DFT results

PBEsol gives monoclinic Ag₂SiSe₃ in P2₁/c a calculated widest gap in the density of states around EF of 0.606 eV and a calculated HOMO-LUMO energy gap ΔEHL of 0.606 eV.
MS1 gives B2 PdAl a DOS within ~0.4 eV of EF of 0.315 states/eV per atom.
PET-OMat-S (machine-learned potential) predicts that an Ag_Pd center in orthorhombic LaPd in Pnma (1 in 16) has a substitution energy of 1.09 eV.
r2SCAN predicts that CoOsF6 in R-3 has a net magnetic moment μ of 0.62 Bohr magnetons per atom.
PBEsol predicts that a Sc_Co center in L21 MnCo₂Si (1 in 16) (remark: doubtful: the average over energy may be far from the value at the Fermi level itself, and can even change the other way) has a DOS within ~0.4 eV of EF of 0.450 states/eV per atom and a spin polarisation of the electronic states near the Fermi level of 19.22 %.
OFR2 predicts that a neutral Hᵢ center in monoclinic CoPt₄Ni₃Si₄ in Pm (24-atom cell, from the pure elements) (remark: doubtful: it includes the strain energy of another functional's geometry) has an E_form of 0.89 eV.
r2SCAN+SOC predicts that an Al_Ga center in hexagonal Sc₃GaO in P6₃/mmc (1 in 6) has a substitution energy of 0.35 eV.
GAM predicts that a Ge_As center in a sheet of AsP (1 in 24) has a WF of 5.05 eV.
HSE06 gives O substituting for N (next to 1 C) in MnC4N6 in P42/mnm (1 in 24) (remark: not the ground state) a calculated widest gap in the density of states around EF of 3.141 eV, a calculated HOMO-LUMO energy gap ΔEHL of 3.141 eV and a largest atomic spin magnetic moment of 4.444 μ_B.
DD-PBE0 gives a Se_Mg center in tetragonal MgC₂ in P4₂/mnm (1 in 16) a calculated widest gap in the density of states around EF of 3.243 eV and a calculated HOMO-LUMO energy gap ΔEHL of 3.243 eV.
BEEF-vdW predicts that monoclinic Cu₂BiO₃ in P2₁/c has a DOS within ~0.4 eV of EF of 0.428 states/eV per atom.
PBEsol predicts that monoclinic PdIn(100) surface in C2/m (12.2 Å film) has a surface energy per unit area of 1.53 J m-2.
r2SCAN gives a neutral V_In center in monoclinic Pd₄Au₃In₂ in C2/m (36-atom cell) a mean outward NN displacement Δr around the defect of -0.039 Å and a maximum host-atom displacement of 0.130 Å.
MS-PBEl gives the (100) surface of TaCoNi2 in I-4m2 (9.1 Å film) a WF of 4.36 eV.
PBEsol+D3 gives a neutral S_Se center (site 1 of 3) in triclinic ordered GaSe₀.₃₇₅S₀.₆₂₅ in P1 (32-atom cell, from the pure elements) (remark: doubtful: it includes the strain energy of another functional's geometry) an E_form of -0.46 eV.
CAM-B3LYP+SOC gives a neutral V_Te center (site 4 of 5) in monoclinic ordered GeSb₂S₁.₅Te₂.₅ in Cm (42-atom cell) a calculated widest gap in the density of states around EF of 1.194 eV and a calculated HOMO-LUMO energy gap ΔEHL of 1.194 eV.
PBEsol gives tetragonal RbAgC₂(110) surface in P4/mmm (18.9 Å film) a surface energy per unit area of 0.14 J m-2.
PBEsol gives monoclinic Ti₇FeCo₅ in Cm (remark: doubtful) a largest atomic spin magnetic moment of 0.270 μ_B.
SOGGA predicts that cubic SrIrSi(001) surface in P2₁3 (6.4 Å film) has a DOS within ~0.2 eV of EF of 0.453 states/eV per atom.
r2SCAN gives orthorhombic WCrB in Pnma a cell parameter a of 5.892 Å, a unit-cell parameter b of 3.055 Å and a unit cell dimension c of 7.114 Å.
HSE06 gives hexagonal FeB₄(10-10) surface in P6₃/mmc (9.9 Å film) a net magnetic moment μ of 0.35 Bohr magnetons per atom.
PBEsol gives a neutral V_Al center (site 2 of 5) in monoclinic ordered Sc₀.₂₅In₀.₁₂₅Al₀.₆₂₅N in Pm (32-atom cell, from the pure elements) an E_form of 9.18 eV.
PBEsol predicts that a (100) film of CaAgCuSi₂ (about 8 Å thick, with Zn for the outermost Ag) has a DOS within ~0.2 eV of EF of 0.373 states/eV per atom.
GFN1-xTB (tight binding) predicts that tetragonal Al₁₀As₈BiP in P-4 has a volume per atom of 22.9 Å3/atom.